First-principles data

Within HSE06-D3(BJ)//r2SCAN+rVV10 with a ωB97M-V cluster correction, the etch step (*N)2(*NH)Zr(NH2) + HF(g) + H2O(g) → (*N)2(*NH)ZrF + H2O(g) + NH3(g) (HF replacing NH2, with H2O as the proton's relay; Zr in place of the reacting Si atom; the site also has a dative bond to *NH) on β-Si3N4(0001) with 6.0 × 10¹⁴ NH2/cm² and 6.0 × 10¹⁴ NH/cm² (in-plane cell area of 1.50 nm²) (remark: r2SCAN+rVV10 missed its lab check on barriers; a barrierless path may exist; a higher saddle may lie on the way; the saddle covers only a later part of the step; the saddle may be that of another motion) is found to have a barrier height referenced to an intermediate of 0.34 eV, a transition state energy ETS referenced to the free reactants of -2.13 eV and an overall activation energy (maximum energy rise from any state to any later state, desorption included) of 1.10 eV.
Within RPBE//rev-vdW-DF2, atomic H adsorbed on Si-terminated Mo3Si(110) precovered with 17.7 Mo per nm² (1.35 nm² cell) (remark: the same calculation in rev-vdW-DF2 missed its lab check on clean surfaces) is found to have a formation energy referenced to gas-phase H2 of -0.94 eV and a change in adsorption energy relative to the clean surface (positive = weaker binding) of -1.01 eV.
Interstitial C in C in Fd-3m (charge -2, Cs symmetry) was studied in HSE06 at r2SCAN's lattice (remark: the structure may be metastable in r2SCAN), where its minimum C-C bond distance at the defect site equals 1.334 angstrom.
Within HSE06, a Ga dangling bond (backed by two As and one O) with Si in place of the Ga near the interface of Al2O3 on Ga-terminated GaAs(001) (interface 1 (cation-terminated upper (001) face of GaAs under Al2O3), 0.7 Å into GaAs) (remark: one site in one model; the defect moves or rebonds away from this site; this method missed its lab check) is found to have a Fermi level position above the GaAs VBM where the stable charge state changes between +2 and +1 of 0.24 eV.
Within r2SCAN, the C_N-C_B associate in hexagonal boron nitride (at the measured lattice, charge 0, C2v symmetry, atom: one of the defect's two C, with 1 C and 2 N as neighbours) is found to have a largest wavenumber from the one-atom partial Hessian (rest of the lattice frozen) of 1254 1/cm, a middle principal Einstein frequency of the atom with the rest of the lattice held fixed of 1094 1/cm and an Einstein wavenumber along the softest principal axis (all other atoms fixed) of 657 1/cm.
the reaction MoO2(acac)2* → MoO2(CH3C(O)CC(CH3)O)(acac)* + H* on Mo(110) precovered with 9.1 NH per nm² (1.75 nm² cell, acac: acetylacetonate) was studied in harmonic transition-state theory on optB88-vdW//rev-vdW-DF2 (remark: the same calculation in rev-vdW-DF2 missed its lab check on clean surfaces' barriers; the layer has a lower arrangement that the search missed; the layer rearranges into a higher form than its reference, and a lower one may exist; any barrier to entering the layer is left out; may be too fast, as any rise to the separated fragments isn't counted), where its common logarithm of the reaction probability per surface collision from the gas phase at 300 °C, layer blocking not included equals 0.0.
outward diffusive transport of oxygen at the stepped (211)-oriented Ir surface (θ_O = 5.5 nm⁻² (4 atoms/cell), least-bound atom, IS: lowest minimum at depth 2.15–4.3 Å, FS: lowest subsurface minimum at depth ≤ 2.15 Å, rest of the adlayer still adsorbed) was studied in r2SCAN+rVV10 + harmonic transition-state theory on rescaled rev-vdW-DF2 geometries and vibrations (remark: not checked against measurements), where its lg(k/s⁻¹) at 200 °C equals -11.0, its lg(k/s⁻¹) at 300 °C equals -6.7 and its lg(k/s⁻¹) at 400 °C equals -3.8.
gaseous ZrF4(C2H4) (name: (ethylene)tetrafluorozirconium) was studied in CCSD(T)//ωB97X-D3(BJ) (remark: not checked against measurements), where its vertical ionization energy equals 11.86 eV, its adiabatic ionization energy (cation is a weakly bound complex of fragments) equals 10.33 eV, its adiabatic electron affinity (AEA) equals 1.13 eV and its VDE of the anion equals 2.54 eV.
Co in solid solution in cubic hafnium monocarbide in Fm-3m, cubic (chemical potentials bounded by the elemental phases or spontaneous vacancy formation, competing compounds not considered) was studied in RPBE on r2SCAN geometries (remark: the same calculation in r2SCAN missed its lab check; this route is in doubt), where its equilibrium Ea for Hf-vacancy-assisted diffusion from the ground-state site, Hf-rich equals 10.53 eV, its equilibrium Ea for C-vacancy-assisted diffusion from the ground-state site, Hf-rich equals 2.01 eV, its equilibrium Ea for Hf-vacancy-assisted diffusion from the ground-state site, C-rich equals 8.51 eV and its equilibrium Ea for C-vacancy-assisted diffusion from the ground-state site, C-rich equals 4.47 eV.
Within HSE06 on r2SCAN+rVV10 geometries, (Zn, Ti)-codoped w-AlN with Zn on 16.7% and Ti on 16.7% of cation sites ((0001) film under -1% biaxial strain, one quasirandom Al32Zn8Ti8N48 supercell, lowest of the unconstrained polarization-reversal paths found, 48 f.u. reversed) (remark: not checked against measurements) is found to have a polarization switching barrier of 84.9 meV per formula unit.
An O atom (bonded to 4 Zn; 3.90 Å from the defect) at an O vacancy holding one H (charge +1; as H on metal; the missing O was bonded to 1 In and 3 Zn; nearest metals In at 1.8 Å, Zn at 2.1 Å, Zn at 2.2 Å, Zn at 2.2 Å and In at 3.3 Å) in amorphous In-Zn oxide (In:Zn = 1:3) was studied in LAK on r2SCAN geometries (remark: such values missed their lab check; a learned potential made the glass), where its ¹⁷O quadrupole coupling C_Q (eQV_zz/h) equals 3.27 MHz.
Within transition-state theory on r2SCAN+rVV10, a single Ti adatom on Pt(111) under 1.5% of biaxial compression (remark: not checked against measurements; the program warned about an electronic state) is found to have a hopping rate per path in the easiest direction at 25 °C of 7.6e+08 s⁻¹, a hopping rate per path in the easiest direction at 100 °C of 4.3e+09 s⁻¹, a hopping rate per path in the easiest direction at 250 °C of 3e+10 s⁻¹ and a hopping rate per path in the easiest direction at 400 °C of 9e+10 s⁻¹.
Within r2SCAN+rVV10, the reaction O-AlMeCl* + H2O → O-AlCl(OH)* + CH4 (co-reactant's ligand exchange; following O-H* + AlMe2Cl → O-AlMeCl* + CH4; the grafted Al is bonded to one O and one OH of the surface) on monoclinic HfO2(-111) with hydroxyl coverages of 2.3 OH/nm² (terminal) and 2.3 OH/nm² (bridging) (surface supercell of 1.31 nm²) is found to have a d(H–C) at the TS (bond formed) of 1.44 angstrom, a d(Al–O) at the TS (bond formed) of 1.92 angstrom, a TS bond length of the O–H bond that is cleaved of 1.20 angstrom, a TS bond length of the Al–C bond that is cleaved of 2.13 angstrom and a lower bound on ν_imag at the transition state of 1097 1/cm.
Within RPBE, V diffusion along the (10-12)[1-210] symmetric tilt grain boundary in hcp Ru (remark: the same calculation in r2SCAN missed its lab check) is found to have an activation energy for diffusion along [1-210] (including any defect formation energy) of 3.63 eV and an activation energy for diffusion along [10-1-1] (including any defect formation energy) of 3.88 eV.
Within RPBE//r2SCAN+rVV10, the reaction O-AlMeCl* + N2O → O-AlCl(OMe)* + N2 (oxidant's insertion; following O-H* + AlMe2Cl → O-AlMeCl* + CH4; the grafted Al is bonded to one O and two OH of the surface) on hydroxylated α-Al2O3(0001), with 15.3 bridging OH per nm² (simulation cell of area 1.37 nm²) (remark: not checked against measurements) is found to have an intrinsic activation energy (adsorbed state to transition state) of 1.81 eV, a transition state energy ETS referenced to the non-interacting reactants of 1.89 eV, an activation barrier for the reverse reaction, starting from the adsorbed products of 4.93 eV and an overall activation energy (maximum energy increase from any state to any later state, including desorption) of 1.89 eV.
Within PBEsol + Landauer transport, a symmetric Σ9 (221)[1-10] tilt boundary with Ti-for-Al substitution in RuAl (CsCl prototype) (boundary loaded with 1.25 solute atoms per nm²) (remark: the same calculation in r2SCAN missed its lab check on pure metals' clean boundaries; the solute hardly binds there; the solute's site lies off the boundary plane; may not be converged) is found to have a RA_doped − RA_clean of 0.088 fΩ m², a RA of 0.907 fΩ m², an electron reflection coefficient R (mean) of 55.5 % and a Landauer conductance divided by cross-sectional area of 0.6124 ×10¹⁵ S/m².